* ordered LuSBr0.5I0.5 (Pmm2): HSE06+BSE n at 589 nm including e–h interaction 2.378
* Cs2NaAlBr6 (Fm-3m): HSE06+BSE n at 589 nm including e–h interaction 1.987
* ordered Mg0.75Zn0.25O (Pmmm), under biaxial strain of +2.4% in the (001) plane, other dimensions fixed: HSE06+BSE n at 589 nm including e–h interaction 1.953
* MgBr2 (magnesium bromide) (R-3m): HSE06+BSE n at 589 nm including e–h interaction 2.028
* ZnHfN2 (P3m1), at 10 GPa: G0W0+BSE n at 589 nm including e–h interaction 2.876
* CdLa2SiO6 (R-3): HSE06+BSE n at 589 nm including e–h interaction 2.159
* Sr3SSe2 (P-3m1): HSE06+BSE n at 589 nm including e–h interaction 2.469
* GaAl3N4 (Amm2), -1% uniaxial strain along [100]: G0W0+BSE n at 589 nm including e–h interaction 2.224
* Mg3CaO4 (Cmmm): HSE06+BSE n at 589 nm including e–h interaction 1.828
* CaHg3F8 (Pm-3m): HSE06+BSE n at 589 nm including e–h interaction 1.841
* SrAl2S4 (strontium thioaluminate) (I422): G0W0+BSE n at 589 nm including e–h interaction 2.228
* Rb2CaCl2I2 (I4/mmm), (001) biaxial strain, ε = -1%: HSE06+BSE n at 589 nm including e–h interaction 1.929
* MgZnSnO4 (Imma): HSE06+BSE n at 589 nm including e–h interaction 1.980
* Pb2LaTaO6 (R-3): HSE06+BSE n at 589 nm including e–h interaction 2.578
* ordered Ge0.25Si0.75O2 (Pmmm): HSE06+BSE n at 589 nm including e–h interaction 1.865
* cubic perovskite MgTlF3, P = 8 GPa: HSE06+BSE n at 589 nm including e–h interaction 2.040
* FrLuS2 (P63/mmc): HSE06+BSE n at 589 nm including e–h interaction 2.446
* ordered LiMgIn0.5Ga0.5O3 (C2): HSE06+BSE n at 589 nm including e–h interaction 1.914
* ZnSiN2 (I-42d), at 2.5 GPa: G0W0+BSE n at 589 nm including e–h interaction 2.282 [measured: ZnSiN2 (Pna21): refractive index = 2.18 (film, at 676.4 nm, in the basal plane, TM guided mode, assumed to be n_y)]
* K2O (Pnma): HSE06+BSE n at 589 nm including e–h interaction 1.991
* ordered MgSn0.5Si0.5N2 (I-42m), uniaxially strained by -3% along [100]: HSE06+BSE n at 589 nm including e–h interaction 2.324
* CdSO4 (Pmn21), on the lattice of MgSO4: HSE06+BSE n at 589 nm including e–h interaction 1.780
* Al6AsN5 (P31m): HSE06+BSE n at 589 nm including e–h interaction 2.483
* Li4OBr2 (I4/mmm), uniaxially strained by +0.75% along [110]: HSE06+BSE n at 589 nm including e–h interaction 2.020
* Ruddlesden-Popper Ba2ZrO4, P = 3 GPa: HSE06+BSE n at 589 nm including e–h interaction 2.172
* N2H8AtCl (F-43m): HSE06+BSE n at 589 nm including e–h interaction 1.971
* BeCdO2 (I-42d), at 6 GPa: G0W0+BSE n at 589 nm including e–h interaction 2.112
* SrSnO3 (R-3c): HSE06+BSE n at 589 nm including e–h interaction 2.073
* ordered Ge0.5Si0.5O2 (Cmmm), strained +4.5% in shear between [001] and [100]: HSE06+BSE n at 589 nm including e–h interaction 1.934
* cubic perovskite potassium tantalate, uniaxially strained by +0.5% along [110]: HSE06+BSE n at 589 nm including e–h interaction 2.381 [measured: unstrained KTaO3 (cubic perovskite, Pm-3m): refractive index = 2.24 (single crystal, paraelectric phase)]
* ordered SrS0.5Se0.5 (R-3m): HSE06+BSE n at 589 nm including e–h interaction 2.458
* zinc-blende boron nitride, uniaxially strained by +2.4% along [001]: HSE06+BSE n at 589 nm including e–h interaction 2.259 [measured: unstrained BN (zincblende, F-43m): refractive index = 2.117 (visible range)]